First-principles data

MnRuO3 (R3c); PW91; DOS near EF (about ±0.2 eV) 0.408 states/eV per atom; spin polarisation near the Fermi level 92.24 %; largest local spin magnetic moment μ_spin 3.261 Bohr magnetons
PbSi6C (P1); PBEsol; DOS near EF (about ±0.2 eV) 0.202 states/eV per atom
MoCo2Al (Fm-3m), uniaxial [001] strain of +1.5%; r2SCAN; DOS near EF (about ±0.2 eV) 0.554 states/eV per atom; ⟨vF⟩ 3.162 10⁵ m/s; spin polarisation near the Fermi level 92.03 %; largest local spin magnetic moment μ_spin 1.320 Bohr magnetons
NbAl2 (I4/mmm); r2SCAN; DOS near EF (about ±0.2 eV) 0.618 states/eV per atom; ⟨vF⟩ 5.058 10⁵ m/s
NiCu2Al (P2/m), (001) in-plane biaxial strain of +1%; PBE; DOS near EF (about ±0.2 eV) 0.460 states/eV per atom; ⟨vF⟩ 5.199 10⁵ m/s; E_strain 1.685 meV/atom
ThBi2 (P4/nmm), P = 2 GPa; BLYP; DOS near EF (about ±0.2 eV) 0.418 states/eV per atom
WTaSe3Te (P3m1), uniaxial [11-20] strain of -0.8%; TPSS; DOS near EF (about ±0.2 eV) 0.673 states/eV per atom
Ge2SbAuTe5 (P3m1), (0001) in-plane biaxial strain of +1%; r2SCAN+rVV10; DOS near EF (about ±0.2 eV) 0.535 states/eV per atom